First-principles data

Formula	System	Method	Remark	Result
a free-standing (100) film of 12 cation layers cut from tetragonal (P42/nmc) Hf0.5Zr0.5O2	indexed on a 3.6 × 3.6 × 5.2 Å cell, Hf and Zr in alternate planes, bare	r2SCAN+rVV10	this method missed its lab check; it may have no barrier to the lower form; only metastable	interlayer relaxation between cation layers 7 and 8 relative to the bulk (numbered from the surface with the higher vacuum level) -9.6 %; interlayer relaxation between cation layers 8 and 9 relative to the bulk (numbered from the surface with the higher vacuum level) 16.4 %; interlayer relaxation between cation layers 9 and 10 relative to the bulk (numbered from the surface with the higher vacuum level) -19.4 %; interlayer relaxation between cation layers 10 and 11 relative to the bulk (numbered from the surface with the higher vacuum level) 33.9 %; interlayer relaxation between cation layers 11 and 12 relative to the bulk (numbered from the surface with the higher vacuum level) -33.3 %
free-standing (011) slab of polar orthorhombic (Pca21) ZrO2 with 8 cation layers	polar axis c, at -1.5% biaxial strain, bare, faces named by its polarization as cut	r2SCAN+rVV10	this method missed its lab check; the film left that phase as it relaxed, and what it became depends on the search	bulk-referenced out-of-plane strain between cation planes 7 and 8 (labeled from the face with positive bound polarization charge) -34.8 %